Computed values

r2SCAN gives Ru [Fm-3m] (under a constant hydrostatic pressure of 8 GPa, in shear on (111) along [11-2], other stresses relaxed, stress and strain counted from the hydrostatic state) a true shear stress τ at γ = 1.4% of 2.26 GPa, a true shear stress τ at γ = 3.5% of 5.50 GPa and a true shear stress τ at γ = 7% of 11.1 GPa.
PBEsol predicts that platinum dialuminide (PtAl2) [Fm-3m, #225] (fluorite type, confining pressure 8 GPa, shear on (001) toward [110], other stresses free to relax, stress and strain taken from the pressurized cell) (remark: past the first instability in r2SCAN) has a true shear stress τ at γ = 24.5% of 5.82 GPa and a true shear stress τ at γ = 28% of 5.31 GPa.
PBEsol predicts that elemental silicon (Si) [P6_3/mmc, #194] (hexagonal-diamond structure, in shear on (0001) along [1-100], other stresses relaxed) has a true shear stress τ at γ = 1.4% of 0.66 GPa, a true shear stress τ at γ = 3.5% of 1.65 GPa, a true shear stress τ at γ = 7% of 3.27 GPa, a true shear stress τ at γ = 10.5% of 4.78 GPa, a true shear stress τ at γ = 14% of 6.10 GPa and a true shear stress τ at γ = 17.5% of 7.07 GPa.
RPBE predicts that a periodically ordered alloy containing 1 Sn_Ge per 16 Ge lattice sites in germanium (Ge) [Fd-3m, #227] (F-43m Ge15Sn cell, zero net charge, (111)[11-2] shear deformation with all other strains free to relax) has a true shear stress τ at γ = 21% of 4.44 GPa, a true shear stress τ at γ = 22.8% of 4.45 GPa, a true shear stress τ at γ = 24.5% of 4.44 GPa, a true shear stress τ at γ = 28% of 4.41 GPa, a true shear stress τ at γ = 31.5% of 4.43 GPa and a true shear stress τ at γ = 35% of 4.27 GPa.
PBEsol gives burnt lime (CaO) [Fm-3m, #225] (under (110)[1-10] shear, all other stress components relaxed) (remark: past the first instability in r2SCAN) a true shear stress τ at γ = 14% of 9.69 GPa, a true shear stress τ at γ = 17.5% of 10.9 GPa, a true shear stress τ at γ = 21% of 11.6 GPa, a true shear stress τ at γ = 24.5% of 11.9 GPa, a true shear stress τ at γ = 28% of 11.8 GPa and a true shear stress τ at γ = 31.5% of 11.4 GPa.
r2SCAN gives indium metal (In) [I4/mmm, #139] (body-centered tetragonal, relaxed shear in the (011)[1-11] system) (remark: in r2SCAN the structure is unstable, or nearly so, even before it's strained; so low a stress is rough, and there may be a later peak) a true shear stress τ at γ = 7.9% of 0.21 GPa, a true shear stress τ at γ = 8.8% of 0.19 GPa and a true shear stress τ at γ = 10.5% of 0.03 GPa.
RPBE gives beryllium (Be) [P6_3/mmc, #194] (under (0001)[2-1-10] shear, all other stress components relaxed) a true shear stress τ at γ = 17.5% of 18.7 GPa, a true shear stress τ at γ = 19.2% of 18.2 GPa and a true shear stress τ at γ = 21% of 17.0 GPa.
PBEsol predicts that an ordered alloy with Si on 1 of 8 Ga sites in GaAs [F-43m] (neutral Ga7SiAs8 cell of symmetry F-43m, in shear on (111) along [11-2], other stresses relaxed) has a true shear stress τ at γ = 42% of 3.96 GPa.
PBEsol predicts that hafnium disilicide (HfSi2) [Cmcm, #63] (C49 structure, axes c < a < b, in shear on (100) along [001], other stresses relaxed) (remark: past the first instability in r2SCAN) has a true shear stress τ at γ = 14% of 15.5 GPa, a true shear stress τ at γ = 17.5% of 17.4 GPa, a true shear stress τ at γ = 21% of 18.5 GPa, a true shear stress τ at γ = 24.5% of 18.6 GPa and a true shear stress τ at γ = 28% of 17.9 GPa.
r2SCAN gives titanium trialuminide (TiAl3) [I4/mmm, #139] (D022 structure, shear on the (001) plane in the [010] direction, remaining stresses relaxed to zero) a true shear stress τ at γ = 1.4% of 1.47 GPa, a true shear stress τ at γ = 3.5% of 3.66 GPa, a true shear stress τ at γ = 7% of 7.18 GPa, a true shear stress τ at γ = 10.5% of 10.4 GPa, a true shear stress τ at γ = 14% of 13.1 GPa and a true shear stress τ at γ = 17.5% of 15.1 GPa.
r2SCAN gives zinc monosulfide (ZnS) [P6_3mc, #186] (hexagonal wurtzite, shear plane (0001), shear direction [1-100], cell otherwise free to deform) a true shear stress τ at γ = 35% of 5.00 GPa.